DFT results

Crystal  Space group  System  Theory  Quadrupole coupling eQVzz/h of ¹⁴N [MHz]  Net spin on the atom (in its Voronoi cell) [electrons]
aluminum nitride (AlN)  -  nearest-neighbor Ge_Al–Ti_Al pair, charge +1, spin 1/2, about Cs symmetry, nucleus: N with 3 Al at 1.87 to 1.90 Å and 1 Ti at 1.95 Å, 1.95 Å from the atom with the most spin, mean of 2 alike  r2SCAN on HSE06 geometries  -0.81  0.000
wurtzite GaN  P63mc  Li on Ga's site next to P on N's site, charge -1, spin 1/2, about C3v symmetry, nucleus: N with 3 Ga at 1.89 to 1.90 Å and 1 Li at 1.96 Å, 3.1 Å from the atom with the most spin, mean of 3 alike  r2SCAN on HSE06 geometries  -1.78  0.096